{"compound": "In5AlAs3Sb3", "space_group": "P3m1", "system": "neutral In-on-Sb antisite (site 2 of 3), 36-atom cell, from the pure elements", "method": "PET-OMat-S (machine-learned potential)", "defect formation enthalpy ΔHf [eV]": 1.19}
{"compound": "YLaMg₄", "space_group": "F-43m", "system": "point defect Hf_Y, 1 in 8", "method": "HSE06", "ΔE_sub [eV]": 1.65}
{"compound": "Ti2SiGe3", "space_group": "C222", "system": "neutral Ge-on-Si antisite, 36-atom cell", "method": "r2SCAN", "average displacement of first-nearest-neighbor atoms away from the defect site [angstrom]": 0.027, "greatest distance moved by any host atom [angstrom]": 0.045}
{"compound": "Ta₂Hf₃S₂Se₈", "space_group": "Cm", "system": "neutral point defect Vac_Hf (site 3 of 3), 30-atom cell, from the pure elements", "method": "HSE06+D3(BJ)", "remark": "doubtful: it includes the strain energy of another functional's geometry", "defect formation enthalpy ΔHf [eV]": 6.11}
{"compound": "AlB2-type tantalum diboride", "system": "(11-20) surface, 4.6 Å film", "method": "LDA", "electronic density of states near the Fermi level (within about 0.2 eV) [states/eV per atom]": 0.376}
{"compound": "AgMgF₄", "space_group": "P2₁/c", "system": "neutral point defect Vac_Ag, 24-atom cell", "method": "r2SCAN-L", "electronic density of states near the Fermi level (within about 0.4 eV) [states/eV per atom]": 0.374}
{"compound": "InGa2Te3", "space_group": "C2/m", "system": "sheet, 2 layers", "method": "HSE06+D3", "computed Eg (direct) [eV]": 1.979}
{"compound": "WC-type molybdenum monocarbide", "system": "point defect Li_Mo, 1 in 18", "method": "HISS", "electronic density of states near the Fermi level (within about 0.4 eV) [states/eV per atom]": 0.175}
{"compound": "SrMg4Zn", "space_group": "Pmma", "system": "neutral Sr-on-Mg antisite (next to 8 Mg, 2 Sr and 2 Zn), 24-atom cell, from the pure elements", "method": "PBEsol+SOC", "remark": "doubtful: it includes the strain energy of another functional's geometry", "defect formation enthalpy ΔHf [eV]": 0.49}
{"compound": "CuRuNb", "space_group": "I4mm", "system": "point defect Ti_Nb, 1 in 9", "method": "PBEsol", "ΔE_sub [eV]": -0.77}
{"compound": "BaMn2Ge2", "space_group": "I4/mmm", "system": "(101) surface, 3.8 Å film", "method": "PBEsol", "electronic density of states near the Fermi level (within about 0.2 eV) [states/eV per atom]": 0.742, "spin polarization around the Fermi energy [%]": 27.02, "maximum local spin moment [Bohr magnetons]": 3.060}
{"compound": "B11 TiAg", "space_group": "P4/nmm", "system": "K substituting for Ti, 1 in 16", "method": "r2SCAN", "electronic density of states near the Fermi level (within about 0.4 eV) [states/eV per atom]": 0.585}
{"compound": "Al₂CuIr₂CrZr₂", "space_group": "P-4m2", "method": "r2SCAN", "unit cell dimension a [angstrom]": 4.369, "lattice constant c [angstrom]": 6.601}
{"compound": "PbCs₂SbH", "space_group": "P2₁/m", "system": "(010) surface, 9.3 Å film", "method": "PBEsol", "surface energy [J/m2]": 0.32}
{"compound": "Bi₂CsBr₇", "space_group": "P-1", "system": "point defect Pb_Bi (site 2 of 2), 1 in 8", "method": "LDA", "total spin moment per cell [Bohr magnetons]": 1, "maximum local spin moment [Bohr magnetons]": 0.198}
{"compound": "AlAu₆Pd₂", "space_group": "C2/m", "system": "(100) surface, 21.1 Å film", "method": "HSE06", "work function Φ [eV]": 4.85}
{"compound": "H₄CdCN₂OCl₂", "space_group": "P-1", "system": "point defect Te_Cl (2-fold site), 1 in 8", "method": "rVV10", "ΔE_sub [eV]": 3.01}
{"compound": "LaO₃", "space_group": "Cmcm", "system": "(001) surface, 6.2 Å film", "method": "HSE06", "computed energy band gap [eV]": 0.00}
{"compound": "TiSc₅As₆", "space_group": "C2/m", "method": "LDA", "electronic density of states near the Fermi level (within about 0.4 eV) [states/eV per atom]": 0.321}
{"compound": "stannite copper cadmium germanium sulfide", "system": "(100) surface, 5.5 Å film", "experiment": "bulk Cu2CdGeS4 (orthorhombic, Pmn21): band gap 2.05 eV", "method": "SG4", "computed energy band gap [eV]": 0.84}
{"compound": "SnGe₅Se₃Te₃", "space_group": "Cm", "system": "neutral point defect Se_Ge (site 5 of 5), 36-atom cell", "method": "r2SCAN", "average displacement of first-nearest-neighbor atoms away from the defect site [angstrom]": 0.087, "greatest distance moved by any host atom [angstrom]": 0.350}
{"compound": "Al₃IrHf₂", "space_group": "P6₃/mmc", "system": "neutral point defect Vac_Al, 36-atom cell", "method": "PBEsol", "electronic density of states near the Fermi level (within about 0.4 eV) [states/eV per atom]": 0.818}
{"compound": "BiInAu", "space_group": "P6₃mc", "method": "r2SCAN", "cell volume per atom [Å³/atom]": 26.7}
{"compound": "KCsI₂O₆", "space_group": "Pm", "method": "PBEsol", "cell volume per atom [Å³/atom]": 18.3}